{"compound": "α-cristobalite SiO2(101) with a single-silanol density of 4.9 nm⁻²", "system": "band of the twist of CH2 bonded to C and N (mixed with the wag of CH2 bonded to C and N; the higher in wavenumber of 2 such; 2 modes per cell) at the reacting site after the step O-H* + Hf(NEtMe)4 → O-Hf(NEtMe)3* + HNEtMe, lateral cell size 1.6 nm²", "method": "rev-vdW-DF2", "remark": "not checked against measurements; the product may have lower forms", "infrared intensity (per cell, field normal to the surface) [km/mol]": 8.8}
{"compound": "otherwise H-covered Si(110)", "system": "band of the Si-H stretch of SiH bonded to three Si (one mode per cell) at the reacting site after the step Si2H5* → SiH* + SiH4(g) (at two bonded surface atoms (Si-Si2H5 and Si-H)), 1.3 nm² cell", "method": "rev-vdW-DF2", "remark": "not checked against measurements; the product may have lower forms", "infrared intensity (per cell, field normal to the surface) [km/mol]": 4.6}